Crystal	Space group	System	Method	Remark	Result
SnSi7C6Ge2	Pm	-	r2SCAN meta-GGA	-	DOS near EF (about ±0.4 eV) 0.113 states/eV per atom
Ca2InN	Cmcm, #63	-	WC	-	DOS near EF (about ±0.4 eV) 0.273 states/eV per atom
fcc platinum	-	substitutional Pd impurity, substituted fraction x = 1/27	GGA-PBEsol	-	DOS near EF (about ±0.4 eV) 1.510 states/eV per atom
IrCo2NiAl4	Pmm2, #25	-	BLYP	-	DOS near EF (about ±0.4 eV) 0.469 states/eV per atom; spin polarization near the Fermi level 6.96 %; max. atomic spin moment ms 0.369 Bohr magnetons
HfSnS4	P-421m, #113	-	TPSS	-	DOS near EF (about ±0.4 eV) 0.165 states/eV per atom
GaVTe4	P2/m	neutral Te vacancy (next to 2 Ga and 1 V), 24-atom cell	optB88-vdW	-	DOS near EF (about ±0.4 eV) 0.555 states/eV per atom; spin polarization near the Fermi level -3.78 %; net spin magnetic moment per cell 0.178 Bohr magnetons; max. atomic spin moment ms 1.389 Bohr magnetons
AuCu3Sn4	P2/m, #10	Sn-site In (next to 2 Au and 4 Cu), substituted fraction x = 1/16	vdW-DF	-	DOS near EF (about ±0.4 eV) 0.358 states/eV per atom
SnSi2Ge3	P3m1, #156	neutral Ge monovacancy (next to 4 Si), calculated in a cell of 24 atoms	GGA-PBE	-	DOS near EF (about ±0.4 eV) 0.230 states/eV per atom
KRbWCl6	F-43m	-	AM05	-	DOS near EF (about ±0.4 eV) 0.801 states/eV per atom
GaAlNP	Pmm2, #25	-	GGA-PBE	doubtful	DOS near EF (about ±0.4 eV) 0.045 states/eV per atom
Ga3PSb2	P3m1, #156	neutral Ga self-interstitial, calculated in a cell of 24 atoms	GGA-PBE	-	DOS near EF (about ±0.4 eV) 0.132 states/eV per atom
hexagonal pentavanadium trisilicide	-	vanadium-site Mo (8-fold site), substituted fraction x = 1/20	GGA-PBEsol	-	DOS near EF (about ±0.4 eV) 0.963 states/eV per atom; spin polarization near the Fermi level 0.09 %; max. atomic spin moment ms 0.024 Bohr magnetons